{"compound": "a-In–Ga–Zn–O with cation ratio In:Ga:Zn = 3:1:1", "system": "O atom (bonded to 3 In and 1 Zn; 3.00 Å from the defect) at interstitial H (charge -1; as H on metal; nearest metals Zn at 1.7 Å, In at 1.9 Å, Zn at 2.5 Å, Ga at 3.0 Å and In at 3.1 Å)", "method": "LAK on r²SCAN geometries", "remark": "such values missed their lab check; a learned potential made the glass; usually not the lowest form at this charge", "¹⁷O C_Q [MHz]": -1.70}
{"compound": "melt-quenched amorphous InGaZnO4 (quench rate 3 K/ps)", "system": "O atom (bonded to 1 In, 1 Ga and 1 Zn; 2.29 Å from the defect) at interstitial H (charge -1; as a hydroxyl; nearest metals Ga at 2.4 Å, Ga at 2.5 Å, Zn at 2.5 Å, Ga at 2.8 Å and In at 2.8 Å)", "method": "DFT (r2SCAN)", "remark": "such values missed their lab check; a learned potential made the glass; the structure isn't a minimum in HSE06; metals trap two of the electrons, and in HSE06 such forms are almost never as stable as charge +1; includes a lasting rearrangement of the glass", "¹⁷O C_Q [MHz]": 5.83, "EFG asymmetry parameter η": 0.10}
{"compound": "a-In–Ga–Zn–O with cation ratio In:Ga:Zn = 2:1:1", "system": "O atom (bonded to 2 In and 1 Ga; 2.95 Å from the defect) at an O vacancy holding two H (charge +2; as one H on metal and a hydroxyl; the missing O was bonded to 4 In; nearest metals In at 2.0 Å, In at 2.3 Å, In at 2.4 Å, In at 2.7 Å and In at 3.6 Å)", "method": "DFT (r2SCAN)", "remark": "such values missed their lab check; a learned potential made the glass", "¹⁷O C_Q [MHz]": 5.85, "EFG asymmetry parameter η": 0.54}
{"compound": "amorphous In-Ga-Zn oxide (In:Ga:Zn = 4:2:3)", "system": "O atom (bonded to 3 In and 1 Zn at 2.07 to 2.45 Å), defect-free, quenched sample 3", "method": "LAK on r²SCAN geometries", "remark": "such values missed their lab check; a learned potential made the glass", "¹⁷O C_Q [MHz]": 4.06}